At the PET-OMat-S (machine-learned potential) level, LiZrTa (P6₃/mmc) shows a formation energy of 0.31 eV/atom. According to r²SCAN, Sn₂Si₂Ge₃C (Cm) (remark: doubtful: it includes the strain energy of another functional's geometry) has a formation energy of 0.42 eV/atom.